Simulation summary

Formula & Case & Method & Remark & E_B(C 1s) − E_B(C 1s of C bonded to H, O and 2 C in gaseous AlMe2(OiPr)) [eV] \\
\hline
amorphous SiO₂ after drying, with 1.4 free OH/nm² and exposed, strained Si centers & C atom (bonded to H, O and 2 C) of intact adsorbed AlMe2(OiPr), at a coverage of 0.69/nm² & HSE06 ΔSCF on r2SCAN+rVV10 geometries & not checked against measurements; one small patch, and a learned potential made the glass; the surface is metastable, as it has a lower form; at best metastable, as a reacted form is lower & 0.94 \\